DFT results

Calculations on Bi impurity at the Σ9 (221)[1-10] symmetric tilt grain boundary in body-centered cubic Mo (1 solute atom per 0.89 nm²) with RPBE (remark: the same calculation in r2SCAN missed its lab check) yield a segregation energy from a substitutional site in bulk Mo (negative if bound) (most stable site) of -1.92 eV.
Calculations on Ga segregant at the O-terminated Mo(110)/SiO₂(0001) coincidence interface (SiO₂ as α-quartz) (one solute per 1.19 nm² of interface, lattice-matched at 17:6 surface cells with a 4.7° twist, mismatch strain of -0.9% and -4.3% taken up by SiO₂) with RPBE (remark: not checked against measurements; an idealized interface, with no sites tried inside the SiO2; the partner has distorted) yield a segregation energy from a substitutional site in bulk Mo (negative if bound) (most stable site) of -0.51 eV.
With DFT-r2SCAN, we obtain for Ag at the coincidence interface of Mo(110) with N-terminated WC-type TaN(0001) (substituting for Mo 3.1 Å from the interface plane, one solute atom per 1.05 nm², matched at 15:14 surface cells, rotated by 0.4°, TaN strained by 1.4% and -0.7%) (remark: not checked against measurements; an idealized interface, with no sites tried inside the TaN) a segregation energy from a substitutional site in bulk Mo (negative if bound) of -0.51 eV.
With DFT-r2SCAN, we obtain for Sn at the coincidence interface of Mo(110) with Si-terminated 3C-SiC(111) (substituting for Mo 3.1 Å from the interface plane, one solute atom per 0.84 nm², matched at 6:5 surface cells, rotated by 19.5°, SiC strained by 2.3% and 0.2%) (remark: not checked against measurements; an idealized interface, with no sites tried inside the SiC) a segregation energy from a substitutional site in bulk Mo (negative if bound) of -0.17 eV.
With DFT-PBEsol, we obtain for Y at the coincidence interface of Mo(110) with TiN(001) (one solute atom per 0.84 nm², matched at 12:10 surface cells, rotated by 26.2°, TiN strained by -1.9% and -4.1%) (remark: not checked against measurements; an idealized interface, with no sites tried inside the TiN) a segregation energy from a substitutional site in bulk Mo (negative if bound) (most stable site) of -1.64 eV.
With DFT-r2SCAN, we obtain for Zr at the coincidence interface of Mo(110) with β-Si3N4(0001) (substituting on the most open Mo site, one solute atom per 1.05 nm², matched at 15:2 surface cells, rotated by 19.5°, Si3N4 strained by 3.6% and 1.5%) (remark: not checked against measurements; an idealized interface, with no sites tried inside the Si3N4) a segregation energy from a substitutional site in bulk Mo (negative if bound) of -1.54 eV.
Calculations on Al at the Mo(110)/Ti(0001) coincidence interface (1 solute per 1.05 nm², 15:14 surface unit cell match, twist angle 0.4°, Ti strain 1.4% and -0.6%) with RPBE (remark: not checked against measurements; an idealized interface, with no sites tried inside the Ti; the partner has distorted; a lower, rearranged form isn't counted; may depend strongly on the coverage) yield a segregation energy from a substitutional site in bulk Mo (negative if bound) (most stable site) of -0.34 eV.
Calculations on W dopant at the coincidence-site-lattice interface between Mo(110) and two stacked graphene sheets (1.12 nm² per solute atom, 16:22 coincidence of surface unit cells, 6.2° in-plane rotation, strain in graphene of -0.1% and -2.6%) with rev-vdW-DF2 (remark: not checked against measurements; an idealized interface, with no sites tried inside the graphene) yield a segregation energy from a substitutional site in bulk Mo (negative if bound) (most stable site) of -0.01 eV.
Calculations on P at the coincidence interface of Mo(110) with N-terminated wurtzite AlN(000-1) (one solute atom per 0.84 nm², matched at 6:5 surface cells, rotated by 19.5°, AlN strained by 1.4% and -0.6%) with RPBE (remark: not checked against measurements; an idealized interface, with no sites tried inside the AlN) yield a segregation energy from a substitutional site in bulk Mo (negative if bound) (most stable site) of -1.53 eV.